thermal ALD of CuAl2 on Al-terminated θ-CuAl2(001) from [Cu(Me-amd)]2, then AlCl3, then H2, doses: 10 Pa for 2 s then 100 Pa for 10 s then 100 Pa for 10 s, with 5 s purges, Me-amd: N,N'-dimethylacetamidinate by a mean-field microkinetic model on r2SCAN+rVV10//rev-vdW-DF2 (worse than guessing on published processes) (remark: this model missed its lab check; growth from the precursor alone may be false; the precursor already loosens a ligand as it lands; the model has no sink for the precursor's carbon, so any that stays limits growth; saturation is unsure, as dense layers rebuild the surface; no growth of CuAl2, with solid C favoured; that may be false, as this functional puts deposition too far uphill) → net Al growth per cycle (200 °C) 0.00 atoms/nm², net Cu growth per cycle (200 °C) 0.00 atoms/nm²
the gas-phase protolysis Rh(acac)(cod) + HN(CH3)2 → Rh(N(CH3)2)(cod) + Hacac, Hacac: acetylacetone (enol), acac: acetylacetonate, cod: 1,5-cyclooctadiene by collision-limit rate theory on ωB97M-V//ωB97X-D3(BJ) (remark: this method missed its lab check on rates; no saddle was found, and the real rate may be far lower) → log10 of an upper bound on the rate constant in cm³ molecule⁻¹ s⁻¹ (100 °C, high-pressure limit) -30.8, log10 of an upper bound on the rate constant in cm³ molecule⁻¹ s⁻¹ (200 °C, high-pressure limit) -26.0, log10 of an upper bound on the rate constant in cm³ molecule⁻¹ s⁻¹ (300 °C, high-pressure limit) -22.8, log10 of an upper bound on the rate constant in cm³ molecule⁻¹ s⁻¹ (400 °C, high-pressure limit) -20.6
elementary step AlH2I* + * → AlHI* + H* on Ni2Al3(10-11) with Al termination by RPBE//rev-vdW-DF2 → activation barrier from the adsorbed reactant 0.34 eV, energy of the transition state relative to the gas-phase reactant -1.59 eV
amorphous In-Zn oxide (In:Zn = 5:1), O atom (bonded to 3 In and 2 Zn at 2.09 to 2.61 Å), defect-free, quenched sample 3 by r2SCAN with semicore states (remark: such values missed their lab check; a learned potential made the glass) → quadrupole coupling C_Q of ¹⁷O 2.05 MHz
amorphous form of Ga2O3, Ga atom (with a share of the trapped electrons; neighbours O at 1.81, 1.92 and 1.95 Å; nearest metal Ga at 2.45 Å; 4.79 Å from the defect) at interstitial H (charge -1; as a hydroxyl; nearest metals Ga at 2.4 Å, Ga at 2.5 Å, Ga at 2.7 Å, Ga at 2.9 Å and Ga at 3.2 Å) by LAK ΔSCF on r2SCAN geometries (remark: not checked against measurements; a learned potential made the glass; metals trap two of the electrons; includes a lasting rearrangement of the glass; without the cell's charged background, about 0.2 eV higher per unit of positive charge) → core-level Ga 2p binding-energy shift (relative to its element's mean in the defect-free film) -0.94 eV
1T-HfS2 monolayer, free-standing, with adjacent upper-face and lower-face S vacancies at minimum separation and one Pb atom by RPBE on r2SCAN+rVV10 geometries (remark: the same calculation in r2SCAN+rVV10 missed its lab check) → binding energy (at its deepest site, against the free atom, positive if bound) 2.20 eV, energy relative to the free atom (at the transition state for passing through) -0.46 eV, energy relative to an adatom on the pristine sheet (at its deepest site) -0.69 eV, energy relative to an adatom on the pristine sheet (at the transition state for passing through) 1.05 eV
amorphous LaAlO3 network, reaction Al-O + CH3OH → Al-OCH3 + H-O of one molecule with one Al-O bond, at one 1.75 Å bond picked as typical, with the attacked Al bonded to 4 O, and the leaving O to 2 Al and 2 La at angles of 85°, 121° and 126° to the bond, before the molecule comes by r2SCAN+rVV10 (remark: a learned potential made the glass) → Bader charge of the attacked Al 2.47 e, Bader charge of the leaving O -1.63 e
non-crystalline Ga-Zn oxide of metal composition Ga:Zn = 5:1, O atom (bonded to 3 Ga at 1.82 to 2.12 Å), defect-free, quenched sample 5 by LAK on r2SCAN geometries (remark: such values missed their lab check; a learned potential made the glass) → quadrupole coupling C_Q of ¹⁷O 4.94 MHz
interstitial O near the interface of amorphous Hf0.5Zr0.5O2 on amorphous SiO2, 5.8 Å into the amorphous Hf0.5Zr0.5O2 from interface 2, bonded to 2 O at charge +2, bonded to 1 Hf + 2 Zr at charge -2 by HSE06 (remark: one site in one model; the defect moves or rebonds away from this site; its depth differs with its charge) → net spin moment (charge state -2) 0.00 μB, length of the O atom's shortest bond, to Zr (charge state -2) 1.961 Å, intrinsic atomic orbital (IAO) charge of the O atom (charge state -2) -0.77 e
Si, nearest-neighbor Sn_Si–N_i pair, net spin 1 μB at charge 0 and 0 μB at charge -1, in a metastable form at charge 0 by DD-r2SCAN (remark: such values missed their lab check) → vertical photoionization energy (electron release from charge -1) 0.35 eV, vertical emission energy if radiative (hole capture at charge -1) 0.80 eV
H2O2* → 2 OH* on CH2CHCH2-precovered Rh(111) (3.0 CH2CHCH2/nm²), 1.01 nm² cell by RPBE//rev-vdW-DF2 (remark: the clean surface's value is doubtful) → energy of the transition state less that on the clean surface, both relative to the gas 0.28 eV
InSb, K_In by r2SCAN+rVV10 → Bader charge of the K atom (defect charge 0) 0.75 e
interstitial O near the interface of amorphous SiO2 on monolayer MoS2, 0.2 Å into the monolayer MoS2 from interface 1, bonded to 1 S at charge 0, bonded to 1 S at charge -2, Fermi level at the VBM of monolayer MoS2, against O2 molecules by HSE06+D3(BJ) (remark: one site in one model; includes a wider rearrangement of the stack; not converged with the cell's size; not checked against measurements) → formation energy (charge -2) 3.85 eV
wurtzite AlN (space group P63mc), B on Al's site next to a vacancy of N, net spin 0 μB at charge +1 and 1 μB at charge 0 by DD-r2SCAN → mass-weighted displacement ΔQ between the charge states (+1/0) 1.10 amu^½ Å, largest displacement of an atom between the charge states (+1/0) 0.22 Å
amorphous La2Si2O7 network, reaction La-O + HCl → La-Cl + H-O of one molecule with one La-O bond, at one 2.43 Å bond picked for a low transition state, with the attacked La bonded to 9 O, and the leaving O to 1 Si and 2 La at angles of 103° and 110° to the bond by r2SCAN+rVV10 (remark: a learned potential made the glass; other bonds change too; the molecule falls apart with no barrier; the attacked bond doesn't fully break) → zero-point correction to the reaction energy (from the free gas and the empty glass) 0.14 eV
second intermediate in the aqueous cleavage of the Si-C bond of SiF3-C2H5 (a cluster model of a low-k film, as made or after a plasma) by HF2⁻, 3 further explicit waters, etchant at 1 mol/L, associative path; at this point: adduct by ωB97M-V/SMD//B3LYP-D4 → Si-C Wiberg bond order (bond to the leaving group) 0.69, intrinsic atomic orbital charge on the central Si 1.89 e, intrinsic atomic orbital charge on the leaving C -0.72 e